Calculations on S<sub>2</sub>Se<sub>2</sub>Ti<sub>5</sub> (C2/m) with TM (remark: doubtful: it includes the strain energy of another functional's geometry) yield an E<sub>f</sub> of -1.3 eV/atom.
With GGA-PBEsol, we obtain for B<sub>3</sub>N<sub>2</sub>Zr<sub>6</sub> (C2/m) an E<sub>f</sub> of -1.0 eV/atom.
Calculations on LaRuIrB2 (I-4m2) with HSE (remark: doubtful: it includes the strain energy of another functional's geometry) yield an E<sub>f</sub> of -0.7 eV/atom.
Calculations on ZnIn2S4 (P-42m) with r²SCAN yield an E<sub>f</sub> of -0.8 eV/atom.
Calculations on Cu2CdGeS4 (I-42m) with DFT-LDA yield an E<sub>f</sub> of -0.5 eV/atom.
Calculations on Nb2Co5Ir (I4/mmm) with r²SCAN+rVV10 yield an E<sub>f</sub> of -0.1 eV/atom.
With r²SCAN, we obtain for GaInTe (P3m1) an E<sub>f</sub> of -0.2 eV/atom.
With AM05, we obtain for AgInMg<sub>2</sub>S<sub>4</sub> (I-42m) (remark: doubtful: it includes the strain energy of another functional's geometry) an E<sub>f</sub> of -0.9 eV/atom.
Calculations on Au<sub>2</sub>Cu<sub>3</sub>InSn<sub>6</sub> (P-3m1) with HSE (remark: doubtful: it includes the strain energy of another functional's geometry) yield an E<sub>f</sub> of 0.0 eV/atom.
Calculations on Fe2Ni5 (C2/c) with r²SCAN yield an E<sub>f</sub> of -0.1 eV/atom.
With GGA-PBEsol, we obtain for VCoPtPd (I-4m2) (remark: doubtful) an E<sub>f</sub> of -0.3 eV/atom.
With WC, we obtain for Nb<sub>2</sub>Si<sub>2</sub>W (P4/mbm) (remark: doubtful: it includes the strain energy of another functional's geometry) an E<sub>f</sub> of -0.5 eV/atom.